4H-SiC (P63mc) with a substitutional Bi concentration of 3.0×10²¹/cm³ (6.25% of Si lattice sites), periodic neutral impurity centers of 3m symmetry, pseudo-cubic site with a first shell of 4 C, pristine r2SCAN lattice vectors, non-SOC calculation | HSE06 on r²SCAN geometries (remark: this method missed its lab check; another form is close in energy, and other methods may prefer it) | optical effective mass along c (undoped host with as many electrons in rigid bands): 1.37 m_e | optical effective mass perpendicular to c (undoped host with as many electrons in rigid bands): 0.377 m_e
R3m-phase InGaZnO4 doped on the Ga site at Sn/(Sn + Ga) = 25 at.% (3.1×10²¹ Sn atoms/cm³), host crystal with unmixed Ga and Zn layers at its undoped r2SCAN lattice constants, regularly spaced neutral dopants, without spin-orbit effects | HSE06 on r²SCAN geometries (remark: this method missed its lab check) | optical effective mass along c (undoped host with as many electrons in rigid bands): 1.05 m_e | optical effective mass perpendicular to c (undoped host with as many electrons in rigid bands): 0.532 m_e
R3m InGaZnO4 with Sn substituted for 4% of the Ga atoms (4.9×10²⁰ cm⁻³), host crystal with unmixed Ga and Zn layers at its undoped r2SCAN lattice constants, regularly spaced neutral dopants, without spin-orbit effects | LAK on r²SCAN geometries (remark: the same calculation in HSE06 missed its lab check) | optical effective mass along c (undoped host with as many electrons in rigid bands): 0.361 m_e | optical effective mass perpendicular to c (undoped host with as many electrons in rigid bands): 0.358 m_e
Si3Ge (P-4m2) with Te on 12.5% of the Ge sites (1.5×10²¹ cm⁻³), ordered alloy, periodic array of neutral dopants, at the undoped r2SCAN lattice, no spin-orbit coupling | LAK on r²SCAN geometries (remark: the same calculation in HSE06 missed its lab check) | optical effective mass along c (undoped host with as many electrons in rigid bands): 0.530 m_e | optical effective mass perpendicular to c (undoped host with as many electrons in rigid bands): 0.445 m_e
4H-SiC (P63mc) with As on 1.56% of the Si sites (7.6×10²⁰ cm⁻³), periodic array of neutral dopants, site beside 4 C (quasi-cubic), at the undoped r2SCAN lattice, site symmetry 3m, no spin-orbit coupling | r2SCAN (remark: the same calculation in HSE06 missed its lab check; another form is close in energy, and other methods may prefer it) | optical effective mass along c (undoped host with as many electrons in rigid bands): 0.556 m_e | optical effective mass perpendicular to c (undoped host with as many electrons in rigid bands): 0.375 m_e
P63mc 4H-SiC with 1.56% substitution of Si by Ga (7.6×10²⁰ cm⁻³), uncharged dopants in a regular array, each on a hexagonal site next to 4 carbon atoms, r2SCAN lattice as before doping, 3m symmetry at the dopant, SOC ignored | r2SCAN (remark: the same calculation in HSE06 missed its lab check; another form is close in energy, and other methods may prefer it) | optical effective mass along c (undoped host with as many holes in rigid bands): 1.07 m_e | optical effective mass perpendicular to c (undoped host with as many holes in rigid bands): 1.12 m_e
niobium-doped 2H-WS2 (P63/mmc) at a doping concentration of 2.3×10²¹ cm⁻³ (12.5% of W sites), layered bulk, periodic dopants (q = 0), undoped r2SCAN+rVV10 cell, w/o SOC | TASK on r²SCAN+rVV10 geometries (remark: the same calculation in HSE06 missed its lab check) | optical effective mass along c (undoped host with as many holes in rigid bands): 1.17 m_e | optical effective mass perpendicular to c (undoped host with as many holes in rigid bands): 0.724 m_e
ZnO:Ge (P6_3mc, N_Ge = 5.9×10²⁰ cm⁻³, substitutional on 1.39% of the Zn sublattice), without spin-orbit coupling, periodic arrangement of neutral dopant atoms, undoped bulk r2SCAN cell dimensions | LAK on r²SCAN geometries (remark: the same calculation in HSE06 missed its lab check) | optical effective mass along c (undoped host with as many electrons in rigid bands): 0.458 m_e | optical effective mass perpendicular to c (undoped host with as many electrons in rigid bands): 0.475 m_e